Calculated properties

Within PET-OMat-S (machine-learned potential), Ag2Ga2SSe3 (space group P1) (P1 order with 58% unlike pairs) is found to have a volume of 25.1 Å³ per atom. ScMnCl5 (space group C2/c) was studied in HISS, where its volume equals 28.9 Å³ per atom. In$_4$SiO$_8$ (space group C2/m, No. 12) (P = 8 GPa) was studied in PET-OMAD-S (machine-learned potential), where its volume equals 11.9 Å³ per atom. SnPbTi2O6 (space group Amm2) was studied in DFT (PBEsol), where its volume equals 12.4 Å³ per atom.